Simulation summary

We ran MACE-MPA-0 (machine-learned potential) on the (1 1 1) surface plane of beta-cobalt (film thickness 8.0 Å) and found that its E_surf is 2.27 J m-2. Measurements on Co (Fm-3m) find a mean surface energy of 2.282 J/m² (high temperature, near melting point).
We ran GGA-PBEsol on the (1 1 1) surface plane of magnesium phosphide (Pn-3m) (film thickness 10.4 Å) and found that its E_surf is 0.46 J m-2.
When the (11-20) surface of InGaNSb (P3m1) (3.9 Å film) is calculated with GGA-PBEsol, the E_surf is 0.25 J m-2.
When the (11-20) surface plane of RbGdSe2 (R-3m) (film thickness 6.3 Å) is calculated with MACE-MPA-0 (machine-learned potential), the E_surf is 0.61 J m-2.
When the (1 1 0) surface plane of TiTaNb2C4 (P4mm) (film thickness 6.6 Å) is calculated with PET-MAD-S 1.6 (machine-learned potential), the E_surf is 1.67 J m-2.
We ran GGA-PBEsol on the (110) surface of Hf2RuNi (P4/mmm) (6.8 Å film) (remark: doubtful: it includes the strain energy of another functional's geometry) and found that its E_surf is 2.22 J m-2.
When the (11-20) surface of MgZn4SSe4 (R3m) (6.1 Å film) is calculated with PET-OMat-S (machine-learned potential), the E_surf is 0.36 J m-2.
When the (0 0 1) surface plane of Hf2NbN3 (Immm) (film thickness 9.5 Å) is calculated with SevenNet-l3i5 (machine-learned potential), the E_surf is 2.19 J m-2.
We ran GGA-PBEsol on the (0 0 1) surface plane of CuAu2 (C2/c) (film thickness 11.4 Å) and found that its E_surf is 1.09 J m-2.
We ran GGA-PBEsol on the (110) surface of NbMoCr2N2 (P4mm) (4.2 Å film) (remark: doubtful: it includes the strain energy of another functional's geometry) and found that its E_surf is 2.11 J m-2.
When the (11-20) surface plane of nickel trialuminide (R-3m) (film thickness 4.2 Å) is calculated with SevenNet-0 (machine-learned potential), the E_surf is 1.31 J m-2.
When the (0001) surface plane of α-zirconium (film thickness 7.8 Å) is calculated with r²SCAN (remark: doubtful: it includes the strain energy of another functional's geometry), the E_surf is 1.80 J m-2. Experimentally, Zr (α (hcp), P63/mmc) has a mean surface energy of 1.9 J/m².
When the (1 0 0) surface plane of RuPdNiSi6 (I4mm) (film thickness 3.9 Å) is calculated with PET-OMat-S (machine-learned potential), the E_surf is 1.11 J m-2.
When the (1 0 0) surface plane of TeSe (C2) (film thickness 16.7 Å) is calculated with GGA-PBE (remark: doubtful: it includes the strain energy of another functional's geometry), the E_surf is 0.58 J m-2.
We ran PET-MAD-S 1.6+D3(BJ) (machine-learned potential) on the (10-10) surface plane of GaInN2 (R-3m) (film thickness 4.5 Å) and found that its E_surf is 1.96 J m-2.
We ran r²SCAN on the (11-20) surface of AlTaCSi (R3m) (9.2 Å film) (remark: doubtful: it includes the strain energy of another functional's geometry) and found that its E_surf is 1.90 J m-2.